DFT results

KV3Se3 (P21/m) / DFT (r2SCAN) / density 4.46 g/cm³ / energy above competing phases 21 meV/atom / cohesive energy 4.22 eV/atom / states at Fermi level 0.33 per eV per atom
intermetallic Mn₃Ga₂Al₂ (C2/m, monoclinic) / DFT (r2SCAN) / magnetic moment 0.0 μB per atom
Sr₂Si₅N₈ (Pmn2₁, orthorhombic) / the RPA on the bulk modulus (on r2SCAN's orbitals) / bulk modulus by the RPA 168 GPa
intermetallic ScCuAl (Amm2, orthorhombic) / DFT (r2SCAN) / bulk modulus 106 GPa